formula	space group	case	method	remark	result
protonolysis reaction Ta(CH3)Cl2F2(g) + HF(g) → TaCl2F3(g) + CH4(g)	-	-	transition-state theory with Eckart tunneling on PBE0-D3(BJ)//ωB97X-D3(BJ)	the same calculation in ωB97M-V missed its lab check on rates	log10 of the high-pressure-limit rate constant (cm³ molecule⁻¹ s⁻¹) at 100 °C -15.7; log10 of the high-pressure-limit rate constant (cm³ molecule⁻¹ s⁻¹) at 200 °C -15.3; log10 of the high-pressure-limit rate constant (cm³ molecule⁻¹ s⁻¹) at 300 °C -15.0; log10 of the high-pressure-limit rate constant (cm³ molecule⁻¹ s⁻¹) at 400 °C -14.8
polar orthorhombic (Pca21) Hf0.5Zr0.5O2 with Ge on 3.12% of the cation sites and Ce on 3.12% of the cation sites	-	stress-free, one quasi-random Hf15Zr15GeCeO64 cell	DFT (LDA)	not checked against measurements	VRH bulk modulus 224 GPa; Hill average of the shear modulus, μH 108 GPa
monoclinic HfO2	P21/c	Si on Hf's site next to Sr on Hf's site, charge -1, spin 1/2, about C1 symmetry, nucleus: Si with 5 O at 1.67 to 1.84 Å, part of the defect, 3.0 Å from the atom with the most spin	r2SCAN on HSE06 geometries	this charge is never the stable one; the isotropic part lacks core polarization	²⁹Si isotropic hf coupling (Axx + Ayy + Azz)/3 20.1 MHz; anisotropic ²⁹Si hyperfine constant b (A∥ = a + 2b) -0.39 MHz
Ta2AlC	P63/mmc	Rh on Ta's site	RPBE on r2SCAN geometries	not checked against measurements	solution energy of Rh relative to bulk Rh and bulk Ta 1.48 eV
GaAlAs2 (P-4m2) with Si on 3.12% of the As sites (6.8×10²⁰ cm⁻³)	-	ordered alloy, periodic array of neutral dopants, at the undoped r2SCAN lattice, no spin-orbit coupling	DFT-r2SCAN	the same calculation in HSE06 missed its lab check	computed change in Eg on adding as many holes to the undoped host in jellium 0.013 eV; increase in the absorption threshold energy on adding the same number of holes to the undoped host in jellium 0.275 eV; m*_opt (undoped host + jellium, same hole concentration) 0.486 m_e; unscreened ħω_p (undoped host, same hole concentration in jellium) 1.39 eV
one extra Co atom in phosphosilicate glass whose P:Si atomic ratio is 1:8	-	charge +2, Fermi level at mid-gap, mean over cells' lowest sites	DD-PBE0 on r2SCAN geometries	not checked against measurements; the glass is a bond-switching model	insertion energy relative to an isolated Co atom -2.63 eV
Mg impurity at the Σ9 (114)[1-10] symmetric tilt grain boundary in face-centered cubic Rh	-	one solute atom per 1.23 nm²	RPBE	the same calculation in r2SCAN missed its lab check	solute segregation energy to the lowest-energy site from a substitutional site in bulk Rh (negative if bound) -0.63 eV
initially bare Ag(111), after adsorbing 10.4 H per nm²	-	reaction H(g) → H(surface), 0.86 nm² cell	rev-vdW-DF2//r2SCAN+rVV10	r2SCAN+rVV10 missed its lab check	avg. reaction energy, zero to current coverage -2.24 eV